{"formula": "C3CrTaTi", "sg": "Cm, monoclinic", "case": "neutral missing Ta atom (v_Ta) (site 1 of 2), 24-atom supercell, elemental reference states", "xc": "r2SCAN", "remark": "doubtful", "E_form [eV]": 6.78}
{"formula": "ordered In0.75Ga0.25Te0.25S0.75", "sg": "Pm, monoclinic", "case": "neutral antisite In on the Ga sublattice (In_Ga), 32-atom supercell, elemental reference states", "xc": "PBEsol", "E_form [eV]": 0.00}
{"formula": "AuCu5Sn4", "sg": "P1, triclinic", "case": "neutral Cu self-interstitial (Cu_i), 30-atom supercell, elemental reference states", "xc": "optPBE-vdW", "remark": "doubtful: it includes the strain energy of another functional's geometry", "E_form [eV]": 0.21}
{"formula": "AuIn3S8Sn2", "sg": "R3m, rhombohedral", "case": "neutral missing Sn atom (v_Sn) (4-fold site), 28-atom supercell, elemental reference states", "xc": "TM", "remark": "doubtful: it includes the strain energy of another functional's geometry", "E_form [eV]": 0.62}
{"formula": "Ba2BrP7", "sg": "P21/m, monoclinic", "case": "neutral P self-interstitial (P_i), 40-atom supercell, elemental reference states", "xc": "SevenNet-l3i5 (machine-learned potential)", "E_form [eV]": 0.89}
{"formula": "CN4VZr4", "sg": "P1, triclinic", "case": "neutral missing Zr atom (Va_Zr) (site 1 of 4), 30-atom supercell, elemental reference states", "xc": "r2SCAN", "E_form [eV]": 3.06}
{"formula": "ordered Mg0.25Hg0.75Te", "sg": "Pmn21, orthorhombic", "case": "neutral missing Mg atom (v_Mg), 32-atom supercell, elemental reference states", "xc": "rev-vdW-DF2", "remark": "doubtful: it includes the strain energy of another functional's geometry", "E_form [eV]": 2.55}
{"formula": "C2N4TaZr5", "sg": "P-6m2, hexagonal", "case": "neutral missing C atom (v_C), 48-atom supercell, elemental reference states", "xc": "HSE06", "remark": "doubtful: it includes the strain energy of another functional's geometry", "E_form [eV]": 1.54}
{"formula": "ordered ZnS0.5Se0.5", "sg": "P1, triclinic", "case": "neutral missing S atom (v_S) (site 3 of 3), 36-atom supercell, elemental reference states", "xc": "r²SCAN+D4", "remark": "doubtful: it includes the strain energy of another functional's geometry", "E_form [eV]": 4.31}
{"formula": "Y8NSe3S3", "sg": "R-3m", "case": "neutral N interstitial, 30-atom cell, from the pure elements", "xc": "r2SCAN", "E_form [eV]": -1.61}
{"formula": "Ga2Ru2Sc", "sg": "P4/mbm, tetragonal", "case": "neutral missing Sc atom (v_Sc), 30-atom supercell, elemental reference states", "xc": "PET-OMAD-S (machine-learned potential)", "remark": "doubtful: the cell's symmetry or starting geometry may have kept it from a lower structure", "E_form [eV]": 0.71}
{"formula": "CaNi4AsP2", "sg": "P4/mmm", "case": "neutral P vacancy, 32-atom cell, from the pure elements", "xc": "PBEsol", "E_form [eV]": 3.06}